First-principles data

formation of Pt(CH2CHCH2)2(C2H5)I from Pt(CH2CHCH2)2 and CH3CH2I by gas-phase oxidative addition | transition-state theory with Eckart tunneling on ωB97M-V//ωB97X-D3(BJ) (remark: this method missed its lab check on rates; may be far slower at low pressure; backside and radical paths weren't searched) | log10 of the rate constant in cm³ molecule⁻¹ s⁻¹ (100 °C, high-pressure limit) -32.9 | log10 of the rate constant in cm³ molecule⁻¹ s⁻¹ (200 °C, high-pressure limit) -29.0 | log10 of the rate constant in cm³ molecule⁻¹ s⁻¹ (300 °C, high-pressure limit) -26.5 | log10 of the rate constant in cm³ molecule⁻¹ s⁻¹ (400 °C, high-pressure limit) -24.7
elementary step c-(CH2CHCHCHCHCH)* → C6H6* + H* over Pt(111) | harmonic transition-state theory on optB88-vdW//rev-vdW-DF2 (remark: the same calculation in rev-vdW-DF2 missed its lab check on barriers) | log10 of the forward rate constant in s⁻¹ (200 °C) 6.1 | log10 of the forward rate constant in s⁻¹ (300 °C) 7.4 | log10 of the forward rate constant in s⁻¹ (400 °C) 8.4 | log10 of the backward rate constant in s⁻¹ (300 °C, per site at unit coverages) 3.7
tetragonal phase of ZrO2 (space group P42/nmc) with N and Cl substituted on 3.12% and 3.12% of the anion sites, respectively, σ = 0, Zr32O60N2Cl2 supercell | r²SCAN+rVV10 (remark: the tetragonal cell is distorted, and is tetragonal only on average) | effective coordination number of Zr 6.2 | mean bond length of Zr 2.143 Å | effective coordination number of O 3.2 | mean bond length of O 2.144 Å | effective coordination number of Cl 3.8 | mean bond length of Cl 2.642 Å
a-InGaO (In:Ga = 1:5), Ga atom (bonded to 4 O; 3.00 Å from the defect) at interstitial H (charge -1; as H on metal; nearest metals Ga at 1.6 Å, Ga at 2.3 Å, Ga at 2.4 Å, Ga at 2.8 Å and Ga at 3.0 Å) | r²SCAN (remark: such values missed their lab check; a learned potential made the glass; usually not the lowest form at this charge) | quadrupole coupling C_Q of ⁷¹Ga -20.3 MHz | field-gradient asymmetry η 0.85
gas-phase dissociation Si(OMe)3(dmae) → Si(OMe)3 + dmae, dmae: 2-dimethylaminoethoxo | ωB97M-V//ωB97X-D3(BJ) (remark: not checked against measurements) | bond dissociation energy at 0 K 5.41 eV
amorphous multicomponent oxide with In, Ga and Zn cations in a mole ratio of 4:1:1, Ga atom (bonded to 5 O; 3.37 Å from the defect) at interstitial H (charge -1; as H on metal; nearest metals Zn at 1.8 Å, In at 1.8 Å, Zn at 3.2 Å, Ga at 3.4 Å and Ga at 3.7 Å) | HSE06 on r²SCAN geometries (remark: such values missed their lab check; a learned potential made the glass; usually not the lowest form at this charge; includes a lasting rearrangement of the glass) | quadrupole coupling C_Q of ⁷¹Ga -21.3 MHz
cyclo[CCH2CH2CHCHCH2CH2CH] on Ir(111) + 3.7 N/nm², 1.61 nm² of surface per periodic cell | rev-vdW-DF2 (remark: this method missed its lab check on clean surfaces) | formation energy (against CH4(g) and H2(g)) 6.47 eV
a-InGaZnO4 with OH coverage of 6.9 nm⁻², C atom (in C5H14NOSn; bonded to 3 H and N; one of 2 alike) of the adsorbed product of the step O-Sn(iPr)(NMe2)2* + H2O → O-Sn(iPr)(NMe2)(OH)* + HNMe2 (earlier: Sn(iPr)(NMe2)3 binds at O-H and loses NMe2 as HNMe2), areal coverage of 0.86 per square nanometer | r²SCAN+rVV10 (remark: one small patch, and a learned potential made the glass; the surface is metastable, as it has a lower form; the product may have lower forms) | shortest bond length C-H 1.09 Å | longest bond length C-H 1.10 Å | bond length C-N 1.48 Å | height above the adsorbate-free surface's top heavy atom 1.3 Å